Computed values

bare Cu(100) versus amorphous SiO2 with 4.1 OH per nm², initial uptake of (cyclopentadienyl)tris(dimethylamido)hafnium with no inhibitor, precursor at 10 Pa by transition-state theory on r2SCAN+rVV10 (no better than guessing on published processes) (remark: this method missed its lab check on sticking probabilities; first steps on ideal surfaces, not a film's selectivity; one patch of a glass that a learned potential made; the slab has a lower form; this approach missed its lab check on selectivity; uptake on Cu(100) may be too high) => log10 of the uptake rate ratio of Cu(100) to SiO2 at 150 °C 0.0, log10 of the uptake rate ratio of Cu(100) to SiO2 at 250 °C -0.1